Computed values

[r2SCAN meta-GGA] AlZr12Sn2RuO32 (space group Fmm2): calculated band gap = 1.33 eV
[r2SCAN meta-GGA] CdGaAlGeP4 (space group I-4, tetragonal): bulk modulus = 81 GPa
[r2SCAN meta-GGA] Fe2Pt (space group I4/mmm, tetragonal), elements: metals: energy of the cheapest swap of two unlike atoms = 0.12 eV
[r2SCAN meta-GGA] Ti2AgC (space group R-3m, rhombohedral) (remark: the magnetic order is undecided): net moment = 0.15 μB/atom